Calculations on the reaction [CH2O3S]H* + RuO4 → [CH2O3S]ORuO2(OH)* at a full inhibitor layer of methanesulfonic acid (bound by MeSO3H + OH* → CH3SO3* + H2O; 3.4 per nm²), less one molecule per cell, on amorphous SiO2 with 4.1 OH per nm² (1.45 nm² cell, gas at 10 Pa) with transition-state theory on ωB97M-V//r2SCAN+rVV10 (remark: not checked against measurements; an unconfirmed saddle; one patch of a glass that a learned potential made; the slab has a lower form; with estimated vibrations) yield a log10 of net reaction events per site per second at 150 °C, disregarding competing reactions of -10.7, a log10 of net reaction events per site per second at 250 °C, disregarding competing reactions of -8.7 and a log10 of net reaction events per site per second at 350 °C, disregarding competing reactions of -7.2.